Simulation summary

crystal; system; method; remark; result
BH3* → BH2* + H* on Mo(321) precovered with 10.8 F/nm²; surface cell area 1.11 nm²; optB88-vdW//rev-vdW-DF2; "the same calculation in rev-vdW-DF2 missed its lab check on clean surfaces' barriers; any barrier to entering the layer is left out"; energy of the activated complex relative to the reactant in the gas phase -1.16 eV
CH3CH2OH* → CH2CH2OH* + H* on Ir(111) precovered with 7.8 Cl/nm²; surface cell area 1.03 nm²; rev-vdW-DF2; "this method missed its lab check on clean surfaces' barriers; the barrier may be too high, as the path starts above the reactants' lowest state; the search may have missed a lower arrangement of the layer"; "energy of the activated complex relative to the reactant in the gas phase 0.65 eV; ETS(covered) − ETS(clean), both relative to the gas phase 0.81 eV"